First-principles data

orthorhombic HfZr3Se8 [#65] by revTPSS → average DOS within approximately ±0.4 eV of the Fermi level 0.629 states/eV per atom
orthorhombic LiFe2ZnAs2 [#51], biaxial ε∥ = +1%, (001) plane by PBEsol → average DOS within approximately ±0.4 eV of the Fermi level 0.569 states/eV per atom, strain energy Es 1.283 meV/atom, average of the two in-plane principal stresses (tension taken as positive) 1.852 GPa